According to hybrid DFT (HSE06), delafossite CuInO2 has a calculated widest band gap in the vicinity of the Fermi level of 1.711 eV and a calculated HOMO-LUMO gap of 1.711 eV.
According to GLLB-SC, SrCaI4 (strontium calcium iodide) (space group P2/m, No. 10) has a calculated Eg^dir of 6.359 eV.